Task: estimate the r2SCAN+rVV10 result for BiSbSe<sub>4</sub> in No. 12.
Answer: bulk modulus 29 GPa

Q: What does r2SCAN+rVV10 give for Cu2Al2Te3Se in C2?
A: The formation energy is -0.47 eV/atom.

Q: What does r2SCAN meta-GGA give for LaPdBi in F-43m?
A: The formation energy is -1.10 eV/atom.

Task: estimate the HSE06 hybrid DFT result for Be<sub>12</sub>Sn<sub>2</sub>O<sub>15</sub> in No. 156.
Answer: calculated band gap 4.26 eV